Computed values

[r2SCAN+U] hureaulite (Mn₅(HPO₄)₂(PO₄)₂·4H₂O): occupation n_2p per O atom = 5.1, O 2p-band center vs. VBM (occupied states) = -4.44 eV
[r²SCAN] CaNi₅Sn₃ [Cmcm]: occupation n_3d per Ni atom = 9.0, barycentre of the filled part of the Ni 3d band referenced to the Fermi energy = -1.82 eV, occupation n_5s per Sn atom = 1.5, barycentre of the filled part of the Sn 5s band referenced to the Fermi energy = -8.02 eV, occupation n_5p per Sn atom = 3.1, barycentre of the filled part of the Sn 5p band referenced to the Fermi energy = -3.33 eV